First-principles data

Formula & Space group & Case & Theory & Density of states within about 0.4 eV of the Fermi level [states/eV per atom] \\
\hline
CoRh7Al8 & I4/mmm & close pair & optB88-vdW & 0.363 \\